{"formula": "LiNaFr2Se2", "sg": "P-4m2, tetragonal", "case": "+3% uniaxial strain along [100], other dimensions held", "xc": "sX-LDA", "calculated bandgap energy [eV]": 2.1}
{"formula": "InSbS2", "sg": "R3m", "case": "+1.5% biaxial strain in the (0001) plane", "xc": "rVV10", "calculated bandgap energy [eV]": 0.5}
{"formula": "KTlBr2", "sg": "R-3m", "case": "on the lattice of KTlI2", "xc": "hybrid DFT (HSE06)", "calculated bandgap energy [eV]": 4.3}
{"formula": "SnMo2ZrSe8", "sg": "P2/m, monoclinic", "case": "at 2 GPa", "xc": "rev-vdW-DF2", "calculated bandgap energy [eV]": 0.0}
{"formula": "Ge4Si7C", "sg": "P3m1, trigonal", "xc": "vdW-DF", "calculated bandgap energy [eV]": 0.0}
{"formula": "Al4SnFe5", "sg": "P4/mmm, tetragonal", "xc": "PBEsol+DMFT", "calculated bandgap energy [eV]": 0.0}
{"formula": "Ni2La3N6", "sg": "I4/mmm, tetragonal", "case": "on the lattice of La3Ni2O6", "xc": "hybrid DFT (HSE06)", "calculated bandgap energy [eV]": 0.0}
{"formula": "W3Sr2O8", "sg": "C2/m, monoclinic", "case": "-3.6% biaxial strain in the (010) plane, other dimensions held", "xc": "DFT (r2SCAN)", "calculated bandgap energy [eV]": 0.0}
{"formula": "AlAgIrNb", "sg": "P42/mmc, tetragonal", "xc": "DFT (r2SCAN)", "calculated bandgap energy [eV]": 0.0}
{"formula": "In4AuNi2", "sg": "R-3m, rhombohedral", "xc": "hybrid DFT (HSE06)", "calculated bandgap energy [eV]": 0.0}
{"formula": "CoTi3Hf3SeS", "sg": "P-6, hexagonal", "case": "-0.8% biaxial strain in the (0001) plane", "xc": "PBEsol+DMFT", "calculated bandgap energy [eV]": 0.0}
{"formula": "VNiF6", "sg": "R-3, rhombohedral", "xc": "DFT (r2SCAN)", "remark": "not the ground state", "calculated bandgap energy [eV]": 0.0}
{"formula": "Rh2AgGe", "sg": "P4/mmm", "case": "P4/mmm order with 67% unlike pairs", "xc": "HISS+SOC", "calculated bandgap energy [eV]": 0.0}
{"formula": "NiCoRuTa", "sg": "Pmmm, orthorhombic", "xc": "hybrid DFT (HSE06)", "calculated bandgap energy [eV]": 0.0}
{"formula": "In4Te3", "sg": "Pnnm, orthorhombic", "case": "-3% biaxial strain in the (100) plane", "xc": "hybrid DFT (HSE06)", "calculated bandgap energy [eV]": 0.3, "experiment": "unstrained In4Te3 (In4Se3 type, orthorhombic, Pnnm): band gap = 0.48 eV (direct)"}
{"formula": "GaCoNiRu", "sg": "F-43m, cubic", "xc": "hybrid DFT (HSE06)", "calculated bandgap energy [eV]": 0.0}